First-principles data

Mg3Sr2O5 (Immm), uniaxial strain ∥ [001]: +1.6% | DFT (PBEsol) (remark: without LO-TO splitting) | highest zone-center phonon frequency 577 cm-1
Bi2CaS4 (Cmcm) | PET-OMat-S (machine-learned potential) | lowest optical phonon at the zone centre (negative if imaginary) -63.81 cm⁻¹